Calculated properties

r2SCAN+rVV10 gives the band of the bend of SiH bonded to three Si (mixed with the Si-N stretch of NH2 bonded to Si; 7 modes per cell) at the reacting site after the step N-H* + HfCl4 → N-HfCl3* + HCl on Si(100)-(2×1), with one NH2 and one H on each dimer, and every NH2 on the same side of the row (1.2 nm² cell) (remark: the product may have lower forms; less sure, as it couples to atoms that were held) a harmonic band position averaged over modes with intensities as weights of 621 cm⁻¹ and a harmonic wavenumber with deuterium substituted for hydrogen of 466 cm⁻¹.